## hydroxylated MgO(111) surface (13.1 bridging OH per nm²) after substitution of 6.6 OH per nm² with F, periodic surface cell, 0.92 nm² in area
r2SCAN+rVV10 results
remark: from a provisional projection
mean F-Mg ICOHP for added F bonded to 3 Mg: -1.29 eV
ICOBI bond index of the F–Mg bonds, averaged over added F with Mg coordination number 3: 0.10